Calculated properties

Crystal & Space group & System & Method & Remark & Result \\
\hline
W(110) (clean surface) & - & reaction Hf(NMe2)4 → Hf(NMe2)3* + NMe2* (Hf(NMe2)4 = tetrakis(dimethylamido)hafnium) at a full inhibitor layer of butylphosphonic acid (bound by BuPO3H2 → PC4H10O3* + ½ H2; 5.4 per nm²), 1.48 nm² supercell, gas pressure 10 Pa & transition-state theory on rev-vdW-DF2//r²SCAN+rVV10 & not checked against measurements; a structure isn't fully relaxed; a surface atom is drawn up, over an unknown barrier; from a constrained structure, not a true saddle; its electronic state is in doubt; the final products' energy is unknown; the inhibitors move aside, over an unknown barrier; with estimated vibrations & log10 of the net rate per site in s⁻¹ at 150 °C, for this reaction in the absence of competing ones -140.7; log10 of the net rate per site in s⁻¹ at 250 °C, for this reaction in the absence of competing ones -115.1; log10 of the net rate per site in s⁻¹ at 350 °C, for this reaction in the absence of competing ones -97.8 \\
bare TiN(100) & - & RuO4 adsorbed on a full inhibitor layer of pivalic acid (bound by tBuCOOH → C5H9O2* + ½ H2; 3.9 per nm²), 1.78 nm² cell & r²SCAN+rVV10 & not checked against measurements; its electronic state is in doubt; the adsorbed precursor is ionized, so this holds only at about one per cell; the reference layer relaxed to a lower form & molecular ΔE$_{ads}$ (negative for binding) -1.09 eV \\
LaPt2B2C & I4/mmm & r2SCAN structure & r²SCAN + Boltzmann transport with a constant mean free path & this method missed its lab check & single-band carrier concentration at 295 K from the absolute value of the mean R$_H$ 2.54 ×10²² cm⁻³; Hall-effect mobility at 295 K per nm of carrier mean free path 1.91 cm²/Vs \\
Si$_{36}$F$_8$O$_{68}$ model of FSG (SiOF) containing 7 atom % F & - & one Xe atom, energetically preferred site in one glass model, centered 2.98 Å from the nearest atom of the unperturbed network, closest approach Xe–F at 3.19 Å & r²SCAN+rVV10 & not checked against measurements; the glass is a bond-switching model & binding energy of the dissolved species in the host (free gas as zero, negative if bound) -0.24 eV; solution-energy zero-point correction ΔE$_{ZPE}$ 0.01 eV \\
InGaZnO$_4$ & P2/m & Al substituting for Ga next to F in an interstitial position, Ga and Zn ordered in rows, charge 0, spin 1/2, about C1 symmetry, nucleus: O with 1 Ga at 1.87 Å and 2 Zn at 1.99 to 2.01 Å, 2.34 Å from the atom with the most spin & DD-PBE0 on HSE06 geometries & - & a$_{iso}$(¹⁷O) -51.6 MHz; A$_{dip}$(¹⁷O) (A∥ = A$_{iso}$ + 2A_dip) -37.8 MHz; quadrupolar coupling constant χ of oxygen-17 3.58 MHz; net spin within the atom's Voronoi cell 0.223 electrons \\
HfO$_2$ (amorphous, 6.7 surface OH per nm²) & - & I atom (bonded to Hf; accepting an H bond from O; one of 3 alike) of intact adsorbed HfI4, adsorbed at an areal density of 0.84/nm² & r²SCAN ΔSCF on r²SCAN+rVV10 geometries & its lab check passed, but had no case like this; one small patch, and a learned potential made the glass & I 3d5/2 binding energy (referenced to the vacuum level of the adsorbate-free surface, calibrated to one measured line) 623.46 eV \\
gas-phase dissociative ionization e⁻ + GaMe3(CO) → GaMe2(CO)⁺ + CH3 + 2 e⁻ & - & - & PBE0-D3(BJ)//ωB97X-D3(BJ) & not checked against measurements & minimum energy thermochemically required for the reaction at 0 K 8.78 eV \\
Pca2₁ Hf$_{0.5}$Zr$_{0.5}$O$_2$ with 18.8% Tm on cation sites, compensated by vacancies on 4.69% of O sites & - & 0 GPa, Hf$_{13}$Zr$_{13}$Tm$_6$O$_{61}$ quasirandom supercell, single configuration & r²SCAN+rVV10 & not checked against measurements; the polar phase is strongly distorted & a-axis lattice constant 5.243 Å; b-axis lattice parameter 5.088 Å; unit-cell edge c 5.130 Å \\
W$_3$CoB$_3$ & Cmcm & r2SCAN-optimized geometry with lattice parameters a < b < c & HSE06 + Boltzmann transport with a constant mean free path & the same calculation in r2SCAN missed its lab check; the mean Hall coefficient's sign depends on the scattering that is assumed & ordinary Hall effect (OHE) coefficient in a weak a-axis magnetic field at 295 K (negative for electrons) 6.07 ×10⁻¹⁰ m³/C; low-field ordinary Hall constant at 295 K for a field applied along the b direction (positive if hole-like) 1.17 ×10⁻¹⁰ m³/C; low-field ordinary Hall coeff. (295 K, B ∥ c, n-type negative) -7.51 ×10⁻¹⁰ m³/C; directionally averaged low-field Hall coefficient R$_0$ at T = 295 K -0.088 ×10⁻¹⁰ m³/C \\
bare, unpassivated (0001) surface of the α polymorph of Al$_2$O$_3$ & - & C atom (bonded to 3 H and N; one of 2 alike) of intact adsorbed SiMe3(NMe2), adsorbed at an areal density of 0.73/nm² & HSE06 ΔSCF on r²SCAN+rVV10 geometries & not checked against measurements & shift in carbon 1s binding energy from its value for C bonded to 3 H and one N in N,N-dimethyltrimethylsilylamine vapour -0.09 eV \\
gas-phase reaction TeEt2 + H2O → TeEt(OH) + C2H6 & - & - & transition-state theory on ωB97M(2)//PBE0-D3(BJ) & not checked against measurements; the barrier from the reactants' complex may be much higher & log10 of the pseudo-first-order rate constant in s⁻¹ at 100 Pa of co-reactant and 200 °C -27.2; log10 of the pseudo-first-order rate constant in s⁻¹ at 100 Pa of co-reactant and 300 °C -22.0; log10 of the pseudo-first-order rate constant in s⁻¹ at 100 Pa of co-reactant and 400 °C -18.2 \\
BeO & P6$_3$mc & (11-20) IDB* & LDA on r²SCAN geometries & not checked against measurements & fault energy per unit area 286 mJ/m² \\